| formula | system | method | remark | result |
|---|---|---|---|---|
| Ge(110), with one H on each top Ge atom | etch step Cl2(g) → Cl (on a further Ge) + Cl (on the site's own Ge and its neighbour Ge), with the surface's Ge-Ge and Ge-Ge (the named bond) parted (the first reaction of Cl2 near the Ge-Ge chain bond of (*Ge)(*GeH)2GeCl), 1.36 nm² cell | r2SCAN+rVV10 | its k-points omit Γ, so the gap may be too wide | highest occupied level of the slab relative to the vacuum level before reaction -5.20 eV; energy of the lowest unoccupied state of the initial slab, referenced to vacuum -3.07 eV |
| dried amorphous SiO2, with strained, exposed Si and 1.4 free OH per nm² | reaction O-H* + WF6 → O-WF5* + HF (first ligand exchange), slab area 1.45 nm² per cell | r2SCAN+rVV10 | one patch of a glass that a learned potential made | highest occupied level of the slab relative to the vacuum level after the reaction and removal of any gaseous product -8.05 eV; E_LUMO − E_vac of the slab after reaction, with any gaseous byproduct removed -4.93 eV; difference in surface-normal dipole per cell, reacted surface without any gaseous product minus the step's starting surface (positive towards the vacuum) -0.04 e Å |